Computed values

Sb8Se9 (R-3m)
functional: r²SCAN+rVV10
CIE L*: 81
CIELAB a*: -1
b* coordinate in CIELAB colour space: -3
metric chroma C*ab: 3

Ti₂CAs (P6₃/mmc)
functional: r²SCAN
CIE L*: 73
CIELAB a*: 3
b* coordinate in CIELAB colour space: 1
metric chroma C*ab: 3

intermetallic SrZn₁₁ (I4₁/amd)
functional: r²SCAN
CIE L*: 89
CIELAB a*: -1
b* coordinate in CIELAB colour space: 0.00
metric chroma C*ab: 1

YFe3Si2 (P6/mmm)
functional: r²SCAN
CIE L*: 77
CIELAB a*: 7
b* coordinate in CIELAB colour space: 2
metric chroma C*ab: 7

intermetallic YCuAg (P2₁/c)
functional: r²SCAN
CIE L*: 81
CIELAB a*: 0.00
b* coordinate in CIELAB colour space: 11
metric chroma C*ab: 11

Au₂Cu₂ZrMg₂Sc (P4̄m2)
functional: r²SCAN
CIE L*: 74
CIELAB a*: -2
b* coordinate in CIELAB colour space: 8
metric chroma C*ab: 9

intermetallic VCr₂Ru (F4̄3m)
functional: r²SCAN
CIE L*: 82
CIELAB a*: 1
b* coordinate in CIELAB colour space: 1
metric chroma C*ab: 2

intermetallic SrMgRh₄ (F4̄3m)
functional: r²SCAN
CIE L*: 86
CIELAB a*: 2
b* coordinate in CIELAB colour space: 7
metric chroma C*ab: 7